Simulation summary

With optB88-vdW//rev-vdW-DF2, we obtain for the reaction hfac* + HI* → Hhfac* + I* on Ru(0001) (Hhfac: hexafluoroacetylacetone (enol), hfac: hexafluoroacetylacetonate) (remark: not checked against measurements) a ΔE_rxn (species adsorbed separately) of -1.89 eV. With RPBE//rev-vdW-DF2, we obtain for CH3CHCH2(ads) → CH3CHCH(ads) + H(ads) on the Mo(110) surface (remark: not checked against measurements) a ΔE_rxn (species adsorbed separately) of -0.47 eV.